With HSE06, we obtain for the H interstitial embedded within the layer of free-standing monolayer GaSe (remark: such sites, shapes and spins missed their lab check) a N_↑ − N_↓ (q = -1) of 0.0 Bohr magnetons, a d(H–Ga) to the nearest neighbour at q = -1 of 1.72 angstrom and a H Bader charge, charge state -1 of -0.50 e.

Calculations on the reaction AlH2(Me-amd)* → AlH(Me-amd)* + H* on Al/Cu-terminated η2-CuAl(001) (axes b < c < a) (Me-amd: N,N'-dimethylacetamidinate) with harmonic transition-state theory on rev-vdW-DF2 (remark: this method missed its lab check on barriers; the barrier may be too low, as DFT didn't follow the whole path) yield a base-10 logarithm of the forward reaction rate constant in s⁻¹ at 200 °C of 7.5, a base-10 logarithm of the forward reaction rate constant in s⁻¹ at 300 °C of 8.5, a base-10 logarithm of the forward reaction rate constant in s⁻¹ at 400 °C of 9.2, a common logarithm of the rate constant of the back reaction in s⁻¹ per site, at 300 °C and unit coverages of 6.3 and a log10 of the fraction of gas-phase collisions with the surface that lead to reaction at 300 °C of 0.0.

Calculations on the AcBbA BcCaB configuration of double-layer Al$_{2}$Te$_{3}$ (α-In$_{2}$Se$_{3}$ structure type, inner cations tetrahedral, outer cations octahedral) (sites lettered from the bottom, anions in capitals) with HSE06 on r2SCAN+rVV10 geometries (remark: not checked against measurements) yield a site-averaged interlayer electrostatic potential difference φ$_{upper}$ − φ$_{lower}$ of -15.8 mV.

With r²SCAN, we obtain for Rh at the Cu(111)/Ru(0001) coincidence interface (substituting on the most compressed Cu site, one solute atom per 0.72 nm², matched at 13:12 surface cells, rotated by 16.1°, Ru strained by -2.7% and -2.7%) (remark: not checked against measurements; an idealized interface, with no sites tried inside the Ru) a ΔE$_{seg}$ (bulk Cu substitutional reference, negative = exothermic segregation) of 0.12 eV.

Calculations on the reaction Si-O + H2S → Si-SH + H-O of one molecule with one Si-O bond in H-containing amorphous SiOCN (11 at.% H, simulated as Si$_{40}$O$_{40}$N$_{18}$C$_{10}$H$_{14}$) (lowest found in a search over such bonds) with r2SCAN on r2SCAN+rVV10 geometries (remark: the same calculation in r2SCAN+rVV10 missed its lab check on reaction energies; the glass is a bond-switching model) yield a net reaction energy E$_{rxn}$ (reference: molecule in vacuum and empty glass matrix, negative values favorable) of 0.11 eV.

Calculations on the transformation of H$_{2}$O plus GeF$_{3}$(NH$_{2}$) into NH$_{3}$ plus GeF$_{3}$(OH) under aqueous conditions (undissociated molecules at 1 mol/L in pure water, no explicit solvent) with LC-ωPBE-D3(BJ)/SMD//B3LYP-D4 (remark: checked against only a few measurements) yield a Δ$_{r}$G(25 °C) of -0.7 kJ/mol.

Calculations on the gas-phase Ru(CH$_{3}$)$_{2}$Cl$_{2}$···Al(CH$_{3}$)$_{3}$ adduct formed prior to ligand exchange to Ru(CH$_{3}$)$_{3}$Cl and Al(CH$_{3}$)$_{2}$Cl (triplet) with ωB97X-D3(BJ) yield a fragment spin population of reactant 1 of 1.90.

Calculations on the aqueous equilibrium [Hf(OH)6]²⁻ + C7H6O3 ⇌ [Hf(C7H4O3)(OH)4]²⁻ + 2 H2O (ligand, in any protonation state: salicylate) with DLPNO-CCSD(T)/CBS//B3LYP-D4 plus ωB97M-V/SMD solvation with no outer waters (remark: not checked against measurements, and ωB97M-V/SMD's mean absolute error on binding constants is 9.3 log units) yield a base-10 logarithm of the equilibrium constant at 25 °C of 16.4.

With HSE06, we obtain for the scandium–copper complex ($\mathrm{Sc_{Hf}}$–$\mathrm{Cu_{i}}$) in monoclinic HfO$_{2}$ [P2$_{1}$/c, No. 14] (charge -1, spin 1/2, about C1 symmetry, nucleus: Cu with 3 O at 1.94 to 2.27 Å, 1 Sc at 2.58 Å and 3 Hf at 2.58 to 2.75 Å, part of the defect and with the most spin) (remark: not checked against measurements; this charge is never the stable one) an e²Qq/h for ⁶³Cu of -47.2 MHz and an EFG asymmetry parameter η of 0.38.

Calculations on an ordered monolayer of the amine C10H6F17N (R-NH2 → RNH2*, R = 1H,1H,2H,2H-perfluorodecyl) on bare WC(0001), ending in W (3.42 molecules per nm², 1 per cell) with BEEF-vdW on rev-vdW-DF2 geometries (remark: this kind of calculation missed its lab check; such changes were mostly too negative) yield a work function change upon coating of -1.24 eV.

With HSE06, we obtain for the nitrogen–niobium complex ($\mathrm{N_{O}}$–$\mathrm{Nb_{Sn}}$) in rutile SnO$_{2}$ [P4$_{2}$/mnm, No. 136] (in its lowest form at each charge) (remark: the pair may not be bound; the supercell may bias an open shell's anisotropy; not checked against measurements) a hydrostatic strain-induced shift in formation energy for charge state q = +1 at ΔV/V = -1.5%, with E$_{F}$ at the valence band maximum of 19 meV, a hydrostatic strain-induced shift in formation energy for charge state q = +1 at ΔV/V = +1.5%, with E$_{F}$ at the valence band maximum of -19 meV, a strain-induced shift in formation energy under -2% in-plane biaxial strain on (001), q = +1, E$_{F}$ = E$_{VBM}$ of 87 meV, a strain-induced shift in formation energy under +2% in-plane biaxial strain on (001), q = +1, E$_{F}$ = E$_{VBM}$ of -93 meV, a formation energy change ΔE$_{form}$ at the VBM for defect charge +1 (uniaxial stress ∥ [100], -1% strain) of 6 meV and a formation energy change ΔE$_{form}$ at the VBM for defect charge +1 (uniaxial stress ∥ [100], +1% strain) of -12 meV.

Calculations on boron diffusing interstitially in ZrN [Fm$\bar{3}$m, No. 225] (at rest B takes a site of N and pushes that atom out) with r2SCAN + harmonic transition-state theory (remark: not checked against measurements; most of the impurity would be trapped at vacancies, so a measured diffusivity would be lower) yield a log₁₀ D (D in m²/s) at 100 °C of -42.7, a log₁₀ D (D in m²/s) at 400 °C of -26.6, a log₁₀ D (D in m²/s) at 800 °C of -19.2, a diffusion E$_{a}$ (local Arrhenius slope, 400 °C) of 2.67 eV and a common logarithm of the diffusion frequency factor D₀ in m²/s at 400 °C of -6.6.

With HSE06 ΔSCF on r2SCAN+rVV10 geometries, we obtain for a C atom (in C2H7NSi; bonded to 3 H and N; one of 2 alike) of the adsorbed product of the step O-H* + O-SiH(NMe2)2* → (O)2SiH(NMe2)* + HNMe2 (earlier: SiH(NMe2)3 binds at O-H and loses NMe2 as HNMe2) on hydroxylated α-Al2O3(0001), with 15.3 bridging OH per nm² (coverage 0.73 per nm²) (remark: not checked against measurements; the product may have lower forms) a ΔBE(C 1s) vs. C bonded to 3 H and N in SiH(NMe2)3(g) of -1.37 eV.

With HSE06, we obtain for interstitial O near the SiO$_{2}$/4H-SiC interfaces on both polar faces (model 3) (1.0 Å into the amorphous SiO2 from interface 1, the Si face, (0001), of 4H-SiC against SiO2, bonded to 2 Si at charge 0, bonded to 2 Si at charge -2) (remark: one site in one model; a metastable level; its rebonding leaves an atom further out short of a bond; the defect moves or rebonds away from this site; this method missed its lab check) an E$_{t}$ − E$_{v}$ (-1/-2), 4H-SiC of 2.99 eV, an E$_{CBM}$ − ε(-1/-2) in 4H-SiC of 0.14 eV, a thermodynamic transition level ε(-1/-2) relative to the valence band maximum of amorphous SiO$_{2}$ of 5.55 eV and an E$_{C}$ − E$_{t}$ (-1/-2, a-SiO$_{2}$) of 1.92 eV.

With RPBE//rev-vdW-DF2, we obtain for the reaction Ru(acac)2(CO)2* → Ru(acac)(CO)2* + acac* on Al-terminated RuAl(100) precovered with 4.3 C2H5 per nm² (1.61 nm² cell, acac: acetylacetonate) (remark: the clean surface was searched harder than the layer; only an estimate, as no saddle converged; it binds differently on the clean surface; the top lies below the separated reactants or products) a ΔE$_{a}$,app (covered − clean), with gas-phase reference states of 2.82 eV.

With r²SCAN, we obtain for the chlorine–hydrogen complex ($\mathrm{Cl_{Se}}$–$\mathrm{H_{i}}$) in cubic ZnSe (charge 0, C2v symmetry, local vibrational mode: the 2nd highest of 4, a bend or wag of H across its bonds to Zn and Zn) a harmonic frequency of 797 1/cm, a harmonic wavenumber for a supercell of 64 lattice sites with single-k-point sampling of 801 1/cm, a harmonic frequency with the defect's H replaced by D of 572 1/cm and a harmonic wavenumber with ³⁷Cl in place of ³⁵Cl at the defect's Cl of 797 1/cm.

Calculations on a C atom (bonded to O and 2 C) of intact adsorbed acetone on clean anatase TiO$_{2}$(101) (coverage 0.86 per nm²) with r2SCAN on r2SCAN+rVV10 geometries (remark: less sure, as electrons probably drifted into a level that the hole pulls down) yield a C Bader charge (core-hole state, incl. hole charge) of -0.03 e and an increase in the adsorbate's Bader electron population with the core hole (an overestimate of the charge transfer) of 0.31.

With PBEsol on HSE06 geometries, we obtain for C on Si's site next to Ti on Si's site in β-Si3N4 [P63/m] (charge -3, spin 1/2, about C1 symmetry) a total net spin on carbon atoms of 0.00 electrons, a total net spin on nitrogen atoms of 0.10 electrons, a total net spin on silicon atoms of 0.07 electrons and a total net spin on titanium atoms of 0.83 electrons.

With r²SCAN, we obtain for an In atom (neighbours O at 2.06, 2.12, 2.20 and 2.21 Å; H at 1.79 Å; nearest metal Zn at 3.25 Å; 1.79 Å from the defect) at an O vacancy holding one H (charge +1; as H on metal; the missing O was bonded to 4 In; nearest metals In at 2.1 Å, In at 2.2 Å, In at 2.4 Å, In at 2.8 Å and Zn at 3.7 Å) in amorphous In-Zn mixed oxide with a molar In-to-Zn ratio of 2:1 (remark: such values missed their lab check, which had only other elements; a learned potential made the glass; the structure isn't a minimum in HSE06) a ¹¹⁵In C_Q of -236 MHz and an EFG asymmetry parameter η of 0.14.

With HSE06 band edges on the r2SCAN+rVV10 line-up, we obtain for a polar Pca2_1 ZrO$_{2}$(001) slab between the (110) faces of two molybdenum electrodes shorted together (8 cation planes thick, bcc Mo strained to fit the film, abrupt single-domain model, polarization counted from cubic fluorite, with 1/2 O removed and 1/2 F added for each outermost cation at its top interface, polarized toward the top interface) (remark: this method missed its lab check) a φ$_{Bn}$ at the interface where P points from the electrode into the film of 1.87 eV, an n-type Schottky barrier with polarisation pointing towards the interface of 2.04 eV, a hole injection barrier at the electrode from which the polarization points away of 3.67 eV and a Φ$_{p}$ (P pointing toward the interface) of 3.50 eV.

Calculations on acetylacetone (enol) adsorbed on InP(100)-(2×2), ending in P dimers with one H each (coverage 0.72 per nm², intact) with HSE06-D3//r2SCAN+rVV10 (remark: not checked against measurements) yield an electronic adsorption energy ΔE$_{ads}$, exothermic negative of -0.89 eV.

Calculations on the gas-phase insertion HfF4 + SiF2 → Hf(SiF3)F3 with transition-state theory with Eckart tunneling on r2SCAN-D4//ωB97X-D3(BJ) (remark: the same calculation in ωB97M-V missed its lab check on rates; a lower saddle may exist; part of the path wasn't followed, so the barrier may be higher; a far lower saddle may exist; overstated, as the saddle lies below the reactants; may be far slower at low pressure; another path may be far faster) yield a log₁₀[k$_{∞}$(100 °C)/(cm³ molec⁻¹ s⁻¹)] of -12.2, a log₁₀[k$_{∞}$(200 °C)/(cm³ molec⁻¹ s⁻¹)] of -12.5, a log₁₀[k$_{∞}$(300 °C)/(cm³ molec⁻¹ s⁻¹)] of -12.6 and a log₁₀[k$_{∞}$(400 °C)/(cm³ molec⁻¹ s⁻¹)] of -12.7.

With r2SCAN with HSE06 band edges, we obtain for Gd on B's site in zinc-blende BP [F-43m] (remark: not converged with the cell's size) an E$_{ZPL}$ (electron capture, initial charge +1) of 1.46 eV, a Franck-Condon shift d$_{FC}$ for capture of an electron by a center of charge +1 of 0.14 eV, a mean phonon energy E$_{ph}$ for capture of an electron by the +1 charge state of 52 meV, a lower bound on the HR factor for electron capture at charge +1 of 2.8, a classical NMP barrier (e⁻ capture, initial charge state +1) of 3.01 eV and an emission FWHM at room temperature for electron capture in charge state +1 of 0.23 eV.

With ωB97M-V//ωB97X-D3(BJ), we obtain for gaseous SbH(tBu)2 (name: bis(tert-butyl)hydridoantimony) a Sb 5p contribution to the orbital from which the electron is removed in vertical ionisation of 62 %, a C 2p contribution to the orbital from which the electron is removed in vertical ionisation of 20 %, a Sb 5s contribution to the orbital from which the electron is removed in vertical ionisation of 10 %, a H 1s contribution to the orbital from which the electron is removed in vertical ionisation of 6 % and an RMS radius of the orbital vacated by vertical ionization of 2.0 angstrom.